First-principles data

| Crystal | Symmetry | Functional | Remark | Highest phonon wavenumber at q = 0 (without LO–TO splitting) [1/cm] |
|---|---|---|---|---|
| LiO4I | I41/a | PBE+D3(BJ) | without LO-TO splitting | 784 |
| TaHfSi<sub>2</sub> | R-3m, No. 166 | MACE-MPA-0 (machine-learned potential) | without LO-TO splitting | 342 |
| Ti2NBr | P-6m2 | MACE-MPA-0 (machine-learned potential) | without LO-TO splitting | 297 |
| SnSiS2Se2 | Pm | PET-OMat-S+D3(BJ) (machine-learned potential) | without LO-TO splitting | 424 |
| CuCo<sub>2</sub> | P-3m1, No. 164 | DFT-PBEsol | without LO-TO splitting | 292 |
| WZrCu<sub>2</sub>O<sub>6</sub> | R-3, No. 148 | DFT-PBEsol | without LO-TO splitting | 802 |
| Cs2ZrPAs | Immm | PET-OMat-S (machine-learned potential) | doubtful: it relaxed to a cell whose proportions differ from the given one's by over 8%; without LO-TO splitting | 261 |
| AlGa<sub>3</sub>InAs<sub>5</sub> | Imm2, No. 44 | PET-MAD-S 1.6 (machine-learned potential) | without LO-TO splitting | 375 |
| Zn<sub>4</sub>CdSTe<sub>4</sub> | Imm2, No. 44 | Stillinger-Weber (force field) | without LO-TO splitting | 416 |
| NbScB<sub>2</sub> | Pmn2<sub>1</sub>, No. 31 | PET-MAD-S 1.6 (machine-learned potential) | without LO-TO splitting | 653 |
| AuSbTe<sub>2</sub> | R3m, No. 160 | PET-OMAD-S (machine-learned potential) | without LO-TO splitting | 137 |
| Th<sub>2</sub>SiGe | Pmc2<sub>1</sub>, No. 26 | PET-MAD-S 1.6 (machine-learned potential) | without LO-TO splitting | 282 |
| Ni<sub>4</sub>PtFe<sub>5</sub> | P4/mmm, No. 123 | PET-OMat-S (machine-learned potential) | without LO-TO splitting | 273 |
| AlMo<sub>2</sub>WN<sub>4</sub> | Cm, No. 8 | PET-OMat-S (machine-learned potential) | without LO-TO splitting | 818 |
| In<sub>2</sub>BrI | Amm2, No. 38 | DFT (LDA) | without LO-TO splitting | 103 |
| RbCsO<sub>2</sub> | Imm2, No. 44 | SevenNet-0 (machine-learned potential) | without LO-TO splitting | 891 |
| SnNiAu | I4/mmm, No. 139 | PET-OMat-S (machine-learned potential) | without LO-TO splitting | 189 |
| NbHf<sub>3</sub>N<sub>4</sub> | C2/m, No. 12 | PET-OMAD-S (machine-learned potential) | without LO-TO splitting | 569 |
| Sc3In2N5 | C2/m | PET-OMAD-S (machine-learned potential) | without LO-TO splitting | 574 |
| InSc<sub>2</sub>YN<sub>4</sub> | I-4m2, No. 119 | PET-MAD-S 1.6 (machine-learned potential) | without LO-TO splitting | 513 |
| NiCoFe | I4mm, No. 107 | MEAM (force field) | without LO-TO splitting | 279 |
| RbTiPBr2 | P-6m2 | PET-OMat-S (machine-learned potential) | without LO-TO splitting | 294 |
| PdCoFe | I4mm, No. 107 | EAM (force field) | without LO-TO splitting | 259 |
| Al5P3As2 | Imm2 | PET-MAD-S 1.6 (machine-learned potential) | without LO-TO splitting | 448 |
| ZnCdMgO<sub>3</sub> | P3m1, No. 156 | MACE-MPA-0 (machine-learned potential) | without LO-TO splitting | 517 |
| MoTiC | P3m1, No. 156 | PET-OMAD-S (machine-learned potential) | without LO-TO splitting | 670 |
| InScYN<sub>3</sub> | Imm2, No. 44 | SevenNet-l3i5 (machine-learned potential) | without LO-TO splitting | 525 |
| MoVC | I-4m2, No. 119 | PET-OMAD-S (machine-learned potential) | without LO-TO splitting | 781 |
| Zn<sub>3</sub>Be<sub>3</sub>S<sub>4</sub>Se<sub>2</sub> | Cm, No. 8 | DFT-PBE | without LO-TO splitting | 557 |
| Ga2TeSe | P63mc | DFT (LDA) | without LO-TO splitting | 296 |
| Ni<sub>4</sub>Pd | R-3m, No. 166 | MACE-MPA-0 (machine-learned potential) | without LO-TO splitting | 268 |
| Sn<sub>4</sub>Cu | Ccce, No. 68 | DFT-PBEsol | without LO-TO splitting | 159 |